compound	symmetry	functional	result
BaRu2Ge2	Fddd	PBE	E_form -0.46 eV per atom
BaPtBe	Cmce	r2SCAN+rVV10	E_form -0.58 eV per atom
Ba1 P1 S4	P-1	r2SCAN+rVV10	E_form -1.06 eV per atom
Al1 Cl1 H4 Sr1	P-1	r2SCAN	theoretical E_gap 5.12 eV